First-principles data

Formula	Symmetry	Theory	Pressure coefficient of the highest zone-center phonon frequency [cm⁻¹ per GPa]	Mode Grüneisen parameter of the highest-frequency zone-center phonon	Pressure-induced shift rate of the highest-frequency Raman peak [cm⁻¹ per GPa]	min. mode Gruneisen parameter at Γ (wavenumbers over 50 cm⁻¹)	Bulk modulus under hydrostatic pressure [GPa]	Maximum phonon frequency ω_max at the Gamma point (no NAC) [cm⁻¹]
NbRhSb (niobium rhodium antimonide)	F-43m	r²SCAN	2.80	2.21	2.80	2.01	163	207
Ag2I3Br	P-1	r2SCAN+rVV10	4.40	0.60	4.09	0.59	23	165
CaNi2Ge2 (calcium nickel germanide)	I4/mmm	r²SCAN	3.47	1.30	3.81	1.30	97	258